Simulation summary

Formula, Symmetry, System, Functional, Remark, Result
Hf2Ti2CrC5, "R-3m, No. 166", -, PBE, doubtful, density of electronic states g(E) within roughly 0.2 eV on either side of the Fermi level 0.257 states/eV per atom
alpha-V2O5, Pmmn, "+3% biaxial strain in the (100) plane, other dimensions held", SevenNet-0 (machine-learned potential), doubtful: it relaxed to a cell whose proportions differ from the given one's by over 8%, E_strained − E_unstrained 7.258 meV per atom; average in-plane stress (σ_xx + σ_yy)/2 (tensile > 0) 2.587 GPa